* BGe$_2$Ru$_2$Y in P4/mmm: r2SCAN V$_{zz}$(Ge) 3.17 ×10²¹ V/m², EFG asymmetry parameter η at the Ge site 0.00, magnitude of C$_Q$(Ge) 15.0 MHz, highest Ge NQR frequency 2.51 MHz, V$_{zz}$(B) 1.48 ×10²¹ V/m², EFG asymmetry parameter η at the B site 0.00
* Ir$_2$MgSiSr in P4/nmm: r2SCAN L* (CIELAB colour) 78, CIE 1976 a* coordinate -2, color parameter b* 4, C*$_{ab}$ 5
* AlO$_5$TiY in Pbam: r2SCAN shifted to the HSE06 gap refractive index along the a axis at 589 nm 2.00, index of refraction along b at a wavelength of 589 nm 2.05, refractive index along the c axis at 589 nm 2.03
* Cs$_4$O$_{10}$Pu$_3$ in Amm2: HSE06 calculated lowest direct bandgap 1.84 eV
* Cl$_{11}$CoLa$_6$ in P4$_2$/n: r2SCAN+rVV10 heat of formation -2.40 eV per atom
* Fe$_3$NTi$_3$ in Fd$\bar{3}$m: r2SCAN titanium 3d density of states at the Fermi energy per eV per titanium atom 0.57, iron 3d density of states at the Fermi energy per eV per iron atom 0.38, nitrogen 2p density of states at the Fermi energy per eV per nitrogen atom 0.035
* Ag$_3$Pt in P4/mmm: r2SCAN free-carrier plasma frequency 7.22 eV, v$_F$,rms 9.95 ×10⁵ m/s, figure of merit ρ$_{0λ}$ 9.78 ×10⁻¹⁶ Ω m², minimum plasma energy ħω_p 6.44 eV, largest intraband plasma frequency 7.59 eV, product of resistivity and electron mean free path along the most favourable axis 8.55 ×10⁻¹⁶ Ω m²
* CaLaSnZn in F$\bar{4}$3m: r2SCAN mean atomic volume 27.8 Å3/atom